Substitutional C on the N site in Na₅MoNO₄ (space group Cmcm, No. 63) (1 in every 4 substituted) was studied in RS-DDH (remark: doubtful: the run may have ended in a false, metastable or unconverged electronic or spin state), where its computed largest Eg near the Fermi energy equals 2.534 eV and its computed highest occupied to lowest unoccupied eigenvalue gap equals 0.000 eV. Co5Pt4 (space group I4/mmm) was studied in PBEsol, where its enthalpy of formation equals -0.1 eV per atom. Within HSE06, the (001) surface of Ti6CN3 (space group P21/m) (8.3 Å film) (remark: doubtful: it includes the strain energy of another functional's geometry) is found to have a surface energy γ of 2.7 J m⁻². Within mBEEF, a neutral Mg antisite on the Al site (site 2 of 3) in Mg₅Al₉ (space group R3̄m, No. 166) (supercell of 56 atoms) is found to have a D(E) averaged from about 0.4 eV below to about 0.4 eV above EF of 0.400 states/eV per atom. Within r²SCAN+D3(BJ), a two-dimensional crystal of ScBi₂SbSe₆ (space group Cm, No. 8) (layer count 2) (remark: doubtful) is found to have an E_vac − E_CBM of 5.2 eV. Within r²SCAN+SOC, Zr2Mo2SiGe (space group P21/m) (remark: doubtful: it includes the strain energy of another functional's geometry) is found to have an enthalpy of formation of -0.7 eV per atom. The (110) surface of RuPt8 (space group I4/mmm) (11.7 Å film) was studied in r2SCAN, where its D(E) averaged from about 0.2 eV below to about 0.2 eV above EF equals 1.675 states/eV per atom. A neutral Zn antisite on the Ge site in Y₃PdZn₃Ge₂ (space group P31m, No. 157) (supercell of 54 atoms) was studied in r2SCAN, where its D(E) averaged from about 0.4 eV below to about 0.4 eV above EF equals 0.394 states/eV per atom. Within rVV10, a neutral vacant S site (site 2 of 3) in Zr₂TiS₆ (space group P3̄m1, No. 164) (supercell of 36 atoms) (remark: doubtful: the moment doesn't fit the electron count, so bands are partly filled on this k-mesh) is found to have a computed highest occupied to lowest unoccupied eigenvalue gap of 0.000 eV. silver chloride (space group R3m, No. 160) was studied in r2SCAN, where its computed largest Eg near the Fermi energy equals 1.649 eV and its computed highest occupied to lowest unoccupied eigenvalue gap equals 1.649 eV. As measured, AgCl (rock-salt, Fm-3m) has a band gap of 3.2 eV (300 K, indirect). Within r²SCAN+rVV10, substitutional Sc on the Y site in YPtP (space group P6̄m2, No. 187) (1 in every 12 substituted) (remark: doubtful: it includes the strain energy of another functional's geometry) is found to have a substitution energy E_sub of 0.7 eV. MgAg2TiSe4 (space group I-4) was studied in r2SCAN, where its volume per atom equals 26 Å³/atom. Within HSE12s+SOC, Hf4Bi5Sb3 (space group Fmm2) is found to have a computed energy band gap of 0.0 eV. ZrSnO₄ (space group I4₁/a, No. 88) was studied in LDA, where its computed energy band gap equals 3.3 eV. The (100) face of ScZrSi (space group P4/nmm, No. 129) (film 16.0 angstroms in thickness) was studied in WC, where its E_vac − EF equals 2.8 eV. The (101̄0) face of Mg₂IrAl₃ (space group P6₃/mmc, No. 194) (film 13.6 angstroms in thickness) was studied in r2SCAN, where its D(E) averaged from about 0.2 eV below to about 0.2 eV above EF equals 0.384 states/eV per atom. Substitutional Ag on the Cu site in elpasolite Rb₂NaCuF₆ (1 in every 4 substituted) was studied in DD-RSH-CAM (remark: doubtful), where its computed largest Eg near the Fermi energy equals 7.049 eV. Within HSE06, a neutral Au antisite on the Pd site (site 5 of 5) in ZrPd₁₄Au (space group P4/mmm, No. 123) (supercell of 32 atoms) is found to have a D(E) averaged from about 0.4 eV below to about 0.4 eV above EF of 0.750 states/eV per atom. Fe substituting for Co in Heusler HfCo2Sn (space group Fm-3m) (1 in 16) was studied in r2SCAN, where its substitution energy E_sub equals 0.9 eV. Y₆C₂N (space group C2/m, No. 12) was studied in PET-MAD-S 1.6 (machine-learned potential), where its G_VRH equals 27.70 GPa, its VRH-averaged elastic modulus E equals 71.33 GPa, its Poisson's ratio (Voigt–Reuss–Hill average) equals 0.287, its speed of sound (longitudinal, polycrystalline) equals 4.465 km s⁻¹, its speed of sound (shear waves, polycrystal) equals 2.439 km s⁻¹ and its Debye temperature from elastic constants equals 286.3 K. Pb₄Sn₄Se₂SbTe₅ (space group Cm, No. 8) (pair in the close arrangement) was studied in SCAN+rVV10 (remark: doubtful: it includes the strain energy of another functional's geometry), where its binding energy Eb of the defect pair (negative for attraction) equals -0.165 eV. The (001) surface of Sr5Se4Te (space group I4/m) (6.3 Å film) was studied in HSE06, where its average nearest-neighbor distance ⟨dNN⟩ equals 3.096 Å, its extent of the slab's atomic coordinates along the surface normal equals 3.843 Å and its minimum distance between any two atoms equals 3.063 Å. Within TM, NiAgCu₂ (space group I4/mmm, No. 139) is found to have a D(E) averaged from about 0.2 eV below to about 0.2 eV above EF of 0.462 states/eV per atom and a mean carrier speed at the Fermi energy of 5.472 10⁵ m/s. Substitutional Bi on the Pb site (site 3 of 3) in Pb₅CdS₆ (space group C2/m, No. 12) (1 in every 15 substituted) was studied in PBEsol, where its substitution energy E_sub equals 0.8 eV. Within PBEsol, the (001) face of Ca₃Ir₂Zn₃ (space group Cmcm, No. 63) (film 22.2 angstroms in thickness) is found to have an E_vac − EF of 3.9 eV. Within r2SCAN, Cu4Cd2SnSiS2Se6 (space group Cm) is found to have a volume per atom of 23 Å³/atom. Within HSE06+D3, 3R-Lu₂CCl₂ is found to have a computed minimum direct band gap of 1.912 eV and a hole eff. mass (directional harmonic avg.) of 0.948 m_0. Within PBEsol+SOC, substitutional Co on the Si site (site 3 of 3) in HP2-silicon disulfide (1 in every 12 substituted) is found to have a net spin magnetic moment per cell of 2.967 Bohr magnetons, a maximum atom-resolved spin moment of 1.833 Bohr magnetons and a largest magnitude of the atomic orbital moment μL of 0.061 Bohr magnetons. Within MACE-MPA-0 (machine-learned potential), TaCo₂Ni (space group R3̄m, No. 166) is found to have a C44 of 105.5 GPa, a Poisson's ratio (Voigt–Reuss–Hill average) of 0.299, a speed of sound (longitudinal, polycrystalline) of 5.799 km s⁻¹, a speed of sound (shear waves, polycrystal) of 3.107 km s⁻¹ and a Debye temperature from elastic constants of 448.5 K. Substitutional Hg on the Pd site in A15 Ti₃Pd (1 in every 8 substituted) was studied in EV93, where its D(E) averaged from about 0.4 eV below to about 0.4 eV above EF equals 1.302 states/eV per atom. Within HSE06, a (001) thin film of La₃Pt₃P₂ (~8 Å thick, indexed on the ordered crystal's axes, outermost Pt replaced by Pd) is found to have a computed energy band gap of 0.0 eV. The (101̄0) face of AgMnSe₂ (space group P3̄m1, No. 164) (film 6.5 angstroms in thickness) was studied in r²SCAN+rVV10, where its D(E) averaged from about 0.2 eV below to about 0.2 eV above EF equals 0.346 states/eV per atom, its spin polarization near EF equals 99.54 % and its maximum atom-resolved spin moment equals 4.110 Bohr magnetons.